First-principles data

| Compound | Case | Method | Remark | IR intensity per cell summed over both in-plane directions [km/mol] |
|---|---|---|---|---|
| α-quartz SiO2(10-10) with 7.6 vicinal silanols per nm² | band of the rock of CH3 bonded to Si (the highest in wavenumber of 3 such; 3 modes per cell) at the reacting site after the step O-H* + SiMe3(NMe2) → O-SiMe3* + HNMe2, 1.3 nm² cell | DFT-PBEsol | not checked against measurements; the product may have lower forms; rough, from few k-points | 370 |